DFT results

compound & symmetry & method & cell volume per atom [A^3/atom] \\
\hline
La$_{4}$SiBiTe$_{2}$ & P2/m & r2SCAN+rVV10 & 34 \\